First-principles data

Task: estimate the r2SCAN on r2SCAN+rVV10 geometries result for a Cl atom (in Cl3Hf; bonded to Hf; one of 3 alike) of the adsorbed product of the step HfCl4 → HfCl3* + Cl* on p(2×2) asymmetric-dimer reconstruction of clean Si(100) (coverage 0.85 per nm²) (remark: the product may have lower forms).
Answer: Bader atomic charge q(Cl) in the electronic ground state -0.65 e, Q_Bader of Cl (final state, incl. core-hole charge) 0.02 e, ΔN_Bader of the adsorbate (core-hole state minus ground state, overestimates charge transfer) 0.29 and highest minus lowest initial-state Cl 2p3/2 core-level shift (CLS) among like atoms 0.25 eV

Q: What does r2SCAN+rVV10 give for single Ag atom on suspended single-layer GaS with one V_S in the top face (at the transition state for passing through)?
A: The deformation energy of the sheet is 3.28 eV.

Q: What does HSE06+rVV10 on r2SCAN+rVV10 geometries give for individual Ir atom on a free-standing 1H-WS2 membrane with a single-atom W vacancy (remark: the same calculation in r2SCAN+rVV10 missed its lab check; a lower path may be missing)?
A: The E_TS (through-sheet penetration, free atom = 0) is -10.32 eV and the saddle-point energy for permeation through the sheet, relative to an adatom on the pristine sheet is -7.63 eV.

Task: estimate the r2SCAN on r2SCAN+rVV10 geometries result for the reaction P-O + NH3 → P-NH2 + H-O of one molecule with one P-O bond in phosphosilicate glass with one P to eight Si (modelled as Si32P4O74) (at one 1.55 Å bond picked as typical, with the attacked P bonded to 4 O, and the leaving O to 1 P and 1 Si at an angle of 147° to the bond) (remark: not checked against measurements; the glass is a bond-switching model).
Answer: reactant complex energy with respect to the isolated molecule and the empty glass -0.12 eV

Q: What does transition-state theory on optB88-vdW//r2SCAN+rVV10 give for the reaction O-H* + Ru(acac)2(CO)2 → O-Ru(acac)(CO)2* + Hacac (Ru(acac)2(CO)2 = bis(acetylacetonato)dicarbonylruthenium) at a full inhibitor layer of (dimethylamino)trimethylsilane (bound by SiMe3(NMe2) + H* → SiC3H9* + C2H7N; 2.8 per nm²), less one molecule per cell, on non-crystalline SiO2 with 4.1 surface OH groups per square nanometer (1.45 nm² cell, gas at 10 Pa) (remark: not checked against measurements; one patch of a glass that a learned potential made; the slab has a lower form; with estimated vibrations)?
A: The −k_B d ln k_des/d(1/T) of the gaseous product at 250 °C is 0.89 eV and the decadic logarithm of the rate constant for release of the gaseous product from the surface in s⁻¹ at 250 °C is 10.4.

Task: estimate the PBEsol ΔSCF on r2SCAN+rVV10 geometries result for a C atom (in C12H13Ru; bonded to 2 C and Ru, and to Ru of the surface) of reacted (benzene)(1,3-cyclohexadiene)ruthenium (split into C12H13Ru (on Ru) and H (on Ru)) on uncovered (0001) face of ruthenium (coverage 0.99 per nm²) (remark: not checked against measurements; other products may be lower).
Answer: core-level C 1s binding-energy shift (relative to C bonded to H, 2 C and Ru in gaseous Ru(C6H6)(chd), 1.42, 1.43 and 2.13 Å from its heavy neighbours, after adding the adsorbate-free surface's work function) -0.42 eV

Q: What does r2SCAN-D4//ωB97X-D3(BJ) give for gaseous CuFCl (name: chlorofluorocopper) (remark: an electronic state is unsure)?
A: The vertical ionisation energy (VIE) is 11.28 eV.

Q: What does r2SCAN+rVV10 give for an isolated Ti atom on a single MoS2 layer (remark: this method missed its lab check on barriers; the adatom is metastable, as it's lower once it enters or rearranges the surface; it may sink or react before it hops; functionals disagree on its spin)?
A: The surface migration energy by the hopping mechanism, easiest direction is 0.457 eV.

Q: What does r2SCAN+SOC + Boltzmann transport with a constant mean free path give for La3V2N6 (space group #139) (r2SCAN structure) (remark: the same calculation in r2SCAN missed its lab check; so anisotropic that a polycrystal's value can lie far from the mean)?
A: The Hall carrier concentration n_H at 295 K (from the magnitude of the mean R_H) is 0.397 ×10²² cm⁻³ and the μ_Hall/ℓ (T = 295 K, MFP ℓ in nm) is 4.98 cm²/(V s).

Q: What does r2SCAN ΔSCF on r2SCAN+rVV10 geometries give for a Si atom (bonded to 3 H and N, and to O of the surface) of intact adsorbed trisilylamine on amorphous InGaZnO4 with 6.9 OH per nm² (coverage 0.86 per nm²) (remark: its lab check passed, but had no case like this; one small patch, and a learned potential made the glass; the surface is metastable, as it has a lower form; at best metastable, as a reacted form is lower)?
A: The Si 2p3/2 core-level binding energy (CLBE, from the surface's pre-adsorption vacuum level, aligned to one measured peak) is 105.77 eV.

Q: What does rev-vdW-DF2 give for the reaction NbF5* + Si* → NbF4* + SiF* on Si-terminated NbSi2(10-12)?
A: The Nb-F bond length in the transition state (breaking bond) is 2.02 Å, the TS F···Si distance (bond formation) is 2.27 Å, the ν_imag of the transition state (magnitude, slab frozen) is 132 cm-1, the net atomic Bader charges summed over the adsorbate in the transition state is -1.17 e and the ZPE correction to the forward barrier is -0.02 eV.

Q: What does HSE06 give for Mn on Si's site in zinc-blende GeSi (space group F-43m) (remark: less sure for a partly filled d or f shell; this method missed its lab check)?
A: The E(0/−) - E_VBM is 0.46 eV and the E_CBM - E(0/−) is 0.63 eV.

Q: What does LDA give for anatase-phase TiO2 in which 1 Zn and 2 Ta replace Ti atoms in a cell of 8 formula units (lowest arrangement found, stress-free, space group Cm, the ideal anatase cell's axes a ≤ b, single domain at 0 K and fixed strain) (remark: the same calculation in r2SCAN+rVV10 missed its lab check)?
A: The a-axis large-signal dielectric constant κ for a ±1 MV/cm field swing is 54.9, the field-induced polarization along a at 1 MV/cm is 4.77 μC cm⁻² and the energy storage density (ESD) for a field of 1 MV/cm parallel to a is 2.32 J/cm³.

Q: What does transition-state theory on rev-vdW-DF2//r2SCAN+rVV10 give for the reaction O-H* + MoO2Br2 → O-MoO2Br* + HBr at a full inhibitor layer of bis(dimethylamino)dimethylsilane (bound by SiMe2(NMe2)2 + H* → SiC4H12N* + C2H7N; 1.8 per nm²) on non-crystalline Al2O3 with 7.2 surface OH groups per square nanometer (1.11 nm² cell, gas at 10 Pa) (remark: not checked against measurements; an unconfirmed saddle; one patch of a glass that a learned potential made; the slab has a lower form; with estimated vibrations)?
A: The Arrhenius activation energy at 400 °C, relative to the adsorbed state is 0.87 eV, the lg(k/s⁻¹) for the reaction starting from the adsorbed state, 400 °C is 6.7 and the log10 of the reactive sticking probability at 400 °C is -3.7.

Q: What does r2SCAN+rVV10//rev-vdW-DF2 give for SiBr3CH3/W(110) (remark: the same calculation in rev-vdW-DF2 missed its lab check)?
A: The binding energy to the surface (negative if bound) is -1.09 eV and the reaction energy of formation from gaseous CH4, SiH4, HBr and H2 is -3.44 eV.

Q: What does HSE06 ΔSCF give for a C atom (bonded to 1 F at 1.43 Å and 3 Si at 1.89 to 1.91 Å; bonded to the added F; 0.7 Å into the 4H-SiC from the interface at the C face (000-1) of 4H-SiC) at a C dangling bond (backed by three Si) with added F (charge 0; at the interface at the C face (000-1) of 4H-SiC) in a stack of SiO2 on 4H-SiC(0001) and (000-1) (model 3) (remark: atoms' shifts narrowly missed their lab check; one small model of the interface)?
A: The C 1s core-level shift relative to the mean binding energy inside defect-free 4H-SiC is 2.19 eV.

Q: What does HSE06 give for polar orthorhombic ZrO2 (space group 29) with a cation-site C fraction of 6.25% (stress-free, one quasi-random Zr30C2O64 cell, single domain, axis 1 the long one and 3 along the polarization as counted from fluorite) (remark: not checked against measurements)?
A: The stiffness matrix element C44 is 75 GPa, the stiffness matrix element C55 is 65 GPa and the stiffness matrix element C66 is 98 GPa.

Q: What does PBEsol + a wind-force scattering model give for the exchange of a host Al atom with a neighboring Al vacancy in Al4Ca (space group #139) (2.55 Å jump with fractional vector 0, 0, 0.23, from the 4e Al site to an equivalent one) (remark: the same calculation in r2SCAN missed its lab check; the scattering model may not suit this case)?
A: The wind effective valence times resistivity, K, with the current parallel to the atomic jump (negative sign for a wind force along the electron flow) is -174 micro-ohm cm.

Q: What does r²SCAN give for P substitution for Si at the (103)[010] symmetric tilt GB in C11b-type WSi2 (one solute atom per 1.00 nm²) (remark: not checked against measurements)?
A: The change in ideal work of separation per segregant atom, Rice-Wang thermodynamic model, segregant at its most favourable site on either fracture surface (negative if embrittling) is -0.93 eV, the change in work of separation per unit area (solute at its most stable site on either fracture surface) is -0.15 J/m² and the solute segregation energy to the free surface of WSi2, substitutional bulk reference, most favourable site on either fracture surface (negative favours segregation) is -1.11 eV.

Task: estimate the HSE06 ΔSCF on r2SCAN geometries result for a Ga atom (with a share of the trapped electrons; neighbours O at 1.84, 1.90 and 2.01 Å; nearest metal Zn at 2.54 Å; 1.53 Å from the defect) at an O vacancy (charge 0; the missing O was bonded to 1 In, 1 Ga and 1 Zn; nearest metals Ga at 1.5 Å, Zn at 1.6 Å, In at 2.1 Å, In at 3.2 Å and In at 3.4 Å) in a-InGaZnO (In:Ga:Zn = 4:2:3) (remark: not checked against measurements; a learned potential made the glass).
Answer: XPS chemical shift ΔE_b of the Ga 2p level relative to its mean in the defect-free film -0.22 eV

Task: estimate the PBE0-D3(BJ)//ωB97X-D3(BJ) result for the electron-induced loss of a singly charged fluorine cation from gas-phase RuOF leaving neutral RuO and 2 free electrons (remark: not checked against measurements; a ground state's spin is unsure).
Answer: reaction threshold energy from thermochemistry at 0 K 21.84 eV

Q: What does DLPNO-CCSD(T)/CBS//B3LYP-D4 plus ωB97M-V/SMD solvation with no outer waters give for the aqueous equilibrium [Pb(H2O)6]²⁺ + HO2⁻ ⇌ [Pb(HO2)(H2O)4]⁺ + 2 H2O (ligand, in any protonation state: peroxide) (remark: the same calculation in ωB97M-V/SMD missed its lab check; the method's mean absolute error on like measurements is 9.5 log units)?
A: The log10 of the stability constant at 25 °C is 13.8.

Task: estimate the r2SCAN ΔSCF on HSE06+D3(BJ) geometries result for the mean line of the regular Si atoms inside the amorphous SiO2 in a stack of a-SiO2/ML-MoS2 (remark: one small model of the interface).
Answer: core-level Si 2p binding energy (from the valence band maximum of monolayer MoS2, calibrated to one measured line) 102.60 eV

Task: estimate the r2SCAN+rVV10 result for the etch step SF6(g) → 3 F (each on 1 Hf) + SF3 (near the surface, with no covalent bond to it), where the SF3 is held as a cation (SF6 breaking its S-F bond) on clean m-HfO2(-111) (1.31 nm² cell).
Answer: ZPE correction to E_ads before reaction 0.01 eV